formula	symmetry	functional	current spin polarisation P [%]
EuCd2As2	P-3m1	r2SCAN+rVV10	-6